First-principles data

Within HSE06 hybrid DFT, a substitutional Se impurity at the O site (site 1 of 2) in silica (SiO2) (#72) (2.08% Se-doped) is found to have a lattice parameter along the a axis of 5.134 Å, a b lattice parameter of 10.96 Å, a lattice parameter c of 8.955 Å, a doped-site bond distance d_avg, averaged over the 2 nearest neighbours of 2.207 Å and a per-atom volume change ΔV/V0 of 2.815 %.